Calculated properties

1. monoclinic ZrO2 (#14), La_Zr–V_O center, charge 0, spin 1/2, on the O site with 3 Zr at a mean 2.09 Å, about C1 symmetry, nucleus: Zr with 6 O at 2.07 to 2.17 Å, 3.6 Å from the atom with the most spin: PBEsol on HSE06 geometries (remark: hardly checked against measurements for such a metal; the orbital term is left out, and may be large; the isotropic part lacks core polarization) axial ⁹¹Zr hyperfine coupling b (A∥ = a + 2b) -13.0 MHz
2. ordered Hf0.5Zr0.5O2 (#7), W_Hf–V_Hf center, polar orthorhombic phase, Hf and Zr in alternate (001) planes, charge -3, spin 1/2, about C1 symmetry, nucleus: Zr with 7 O at 2.03 to 2.26 Å, 3.42 Å from the atom with the most spin: HSE06 hybrid DFT (remark: hardly checked against measurements for such a metal; the isotropic part lacks core polarization) axial ⁹¹Zr hyperfine coupling b (A∥ = a + 2b) -0.68 MHz